Calculations on Li2CaZrF8 (I-4, No. 82) with r2SCAN shifted to the HSE06 gap yield a refractive index n (λ → ∞) of 1.49, an ion-clamped dielectric constant of 2.23, an index of refraction at 589 nm of 1.50, a Δn(λ → ∞) of 0.010, a birefringence Δn at 589 nm of 0.011 and an Abbe value of 92. Calculations on Rh2PtGe (Cmcm, No. 63) with r2SCAN meta-GGA yield a DOS(E_F) of 0.80 per eV per atom.